Within r²SCAN ΔSCF on r²SCAN+rVV10 geometries, a surface Ta atom (bonded to H and 3 N; level with the adsorbate-free surface's top heavy atom) beside reacted EtOH (split into C2H5O (on Ta) and H (on Ta)) on bare θ-TaN(0001), ending in Ta (coverage 1.12 × 10¹⁴ cm⁻²) (remark: its lab check passed, but had no case like this; the surface is metastable, as it has a lower form; other products may be lower) is found to have a Ta 4f7/2 core-level shift with respect to the substrate line of -0.94 eV, a Ta 4f7/2 core-level shift excluding final-state screening, relative to the same line of the substrate of -0.49 eV and a final-state (screening) contribution to the Ta 4f7/2 binding energy shift from the substrate line of -0.45 eV.